| crystal | space group | case | functional | result |
|---|---|---|---|---|
| tetragonal Ta₃Re₄Al | I4/mmm | (112) slab | DFT-PBEsol | surface energy 3.45 J/m² |
| tetragonal Cs₄BaCaH₈ | P4/nmm | - | DFT (r2SCAN) | density 3.40 g/cm³; energy above competing phases 25 meV/atom; cohesive energy 2.23 eV/atom |